| Compound | Case | Theory | Remark | Ea(from adsorbed state, 250 °C) in the Arrhenius rate law [eV] | log10 of the rate constant from the adsorbed state in s⁻¹ at 250 °C | log10 of the rate constant of the reverse reaction in s⁻¹ at 250 °C | Arrhenius desorption energy E_des of the gaseous product, T = 250 °C [eV] | lg(k_des/s⁻¹) for gaseous product desorption, T = 250 °C | log10 of the reactive sticking probability at 250 °C |
|---|---|---|---|---|---|---|---|---|---|
| hydroxylated m-ZrO2(-111) with 4.5 bridging OH/nm² | reaction O-H* + Ru(EtCp)2 → O-Ru(EtCp)* + EtCpH (Ru(EtCp)2 = bis(ethylcyclopentadienyl)ruthenium) at a full inhibitor layer of 3-hexyne (bound by hexyne + H* → C6H11*; 3.0 per nm²), less one molecule per cell,, 1.33 nm² supercell, gas pressure 10 Pa | transition-state theory on optB88-vdW//r2SCAN+rVV10 | not checked against measurements; the reference layer relaxed to a lower form; with estimated vibrations | 1.80 | -4.8 | 12.6 | 1.06 | 9.8 | -17.7 |